We ran DFT (r2SCAN) on a neutral missing molybdenum atom (VMo) in cubic molybdenum nickel nitride (Mo3Ni2N) (P4_132, no. 213) (simulation box of 24 atoms) and found that its density of states within about 0.4 eV of the Fermi level is 0.757 states/eV per atom. We ran HSE12s on tetragonal HfSb2 (hafnium diantimonide) (P4/nmm, no. 129) and found that its density of states within about 0.4 eV of the Fermi level is 0.280 states/eV per atom. When monoclinic titanium hafnium tantalum selenide (TiHf2TaSe8) (P2/m, no. 10) is calculated with r²SCAN+rVV10+SOC, the density of states within about 0.4 eV of the Fermi level is 0.341 states/eV per atom. When a neutral O vacancy (next to 1 In and 2 Sc) in Sc2IrInO8 (Cmmm) (24-atom cell) is calculated with DFT-PBEsol, the density of states within about 0.4 eV of the Fermi level is 0.474 states/eV per atom. When a neutral platinum-on-nickel antisite (PtNi) (site 4 of 4) in orthorhombic intermetallic Mn2PtNi9 (Cmmm, no. 65) (simulation box of 24 atoms) is calculated with rev-vdW-DF2, the density of states within about 0.4 eV of the Fermi level is 1.335 states/eV per atom, the spin polarisation near the Fermi level is -12.64 %, the net spin moment of the cell is 22.85 μB and the largest spin moment on one atom is 3.223 μB. When a neutral tellurium-on-antimony antisite (TeSb) in orthorhombic AuSbTe2 (Cmmm, no. 65) (simulation box of 32 atoms) is calculated with DFT-PBEsol, the density of states within about 0.4 eV of the Fermi level is 0.478 states/eV per atom. We ran DFT-PBEsol on LaMo11Ir4 (P1) (far pair) (remark: doubtful: the cells may differ in a second way, such as a distortion that only some of them made, so their differences needn't come from the stated change) and found that its density of states within about 0.4 eV of the Fermi level is 1.013 states/eV per atom and its interaction energy of the pair (negative for attraction) is -0.623 eV. When Pd substituting for Pt in Pt2B (P63/mmc) (1 in 16) is calculated with SCAN+rVV10, the density of states within about 0.4 eV of the Fermi level is 0.479 states/eV per atom.